Simulation summary

* Cs₂AsTe₃ (P2₁/c): r²SCAN+rVV10 minimum swap energy ΔE_swap over pairs of unlike atoms 0.76 eV
* ZrAuIn (F-43m), elements: metals: r2SCAN meta-GGA minimum swap energy ΔE_swap over pairs of unlike atoms 2.38 eV
* L12 Ni₃Pt: r2SCAN meta-GGA minimum swap energy ΔE_swap over pairs of unlike atoms 0.29 eV
* Mg₅TeSe₃S (P3m1), elements: metals: r2SCAN meta-GGA (remark: another defect is cheaper) minimum swap energy ΔE_swap over pairs of unlike atoms 7.18 eV
* YMoN₂ (Pnma): r2SCAN meta-GGA minimum swap energy ΔE_swap over pairs of unlike atoms 3.65 eV
* Fe₂Au₃B (P2₁/m), elements: metals: r2SCAN meta-GGA minimum swap energy ΔE_swap over pairs of unlike atoms 0.83 eV
* Tb4Ru7Si6 (Im-3m), elements: metals: r2SCAN meta-GGA minimum swap energy ΔE_swap over pairs of unlike atoms 1.37 eV
* Zr₂N₂Te (P3̄m1), elements: metals: r2SCAN meta-GGA (remark: another defect is cheaper) minimum swap energy ΔE_swap over pairs of unlike atoms 9.93 eV
* BaPtSb (P-6m2), elements: metals: r²SCAN+rVV10 minimum swap energy ΔE_swap over pairs of unlike atoms 1.37 eV
* KZnAs (P63/mmc), elements: metals: r²SCAN+rVV10 minimum swap energy ΔE_swap over pairs of unlike atoms 2.73 eV
* RbY₂AgSe₄ (Cmcm), elements: metals: r²SCAN+rVV10 minimum swap energy ΔE_swap over pairs of unlike atoms 1.88 eV
* t-triiron boride (I4̄): r2SCAN meta-GGA minimum swap energy ΔE_swap over pairs of unlike atoms 2.14 eV
* Ag3Mg2AsO6 (C2/m): r2SCAN meta-GGA minimum swap energy ΔE_swap over pairs of unlike atoms 2.88 eV
* Sc3Ni (Cmcm), elements: metals: r2SCAN meta-GGA minimum swap energy ΔE_swap over pairs of unlike atoms 1.36 eV
* Os₅As₄S₆ (P2₁/c), elements: metals: r2SCAN meta-GGA minimum swap energy ΔE_swap over pairs of unlike atoms 4.98 eV
* SrBeBiH (R3̄m), elements: metals: r2SCAN meta-GGA (remark: another defect is cheaper) minimum swap energy ΔE_swap over pairs of unlike atoms 4.71 eV
* Os₃As₂S₄ (P2₁): r2SCAN meta-GGA minimum swap energy ΔE_swap over pairs of unlike atoms 5.16 eV
* SrCu₂Al₂ (I4/mmm), elements: metals: r2SCAN meta-GGA minimum swap energy ΔE_swap over pairs of unlike atoms 0.58 eV
* KAgIn₂O₄ (P3̄m1), elements: metals: r2SCAN meta-GGA minimum swap energy ΔE_swap over pairs of unlike atoms 1.22 eV
* La₂Cu₂Pb (Cmmm): r2SCAN meta-GGA minimum swap energy ΔE_swap over pairs of unlike atoms 0.95 eV
* Cu₂Al₃ (P3̄m1), elements: metals: r2SCAN meta-GGA minimum swap energy ΔE_swap over pairs of unlike atoms 1.30 eV
* Ni₉BC₄N (P3m1), elements: metals: r2SCAN meta-GGA minimum swap energy ΔE_swap over pairs of unlike atoms 6.30 eV
* Ir₃Sn₇ (Im3̄m), elements: metals: r2SCAN meta-GGA minimum swap energy ΔE_swap over pairs of unlike atoms 3.64 eV
* AlB2-type yttrium disilicide: r2SCAN meta-GGA (remark: another defect is cheaper) minimum swap energy ΔE_swap over pairs of unlike atoms 3.81 eV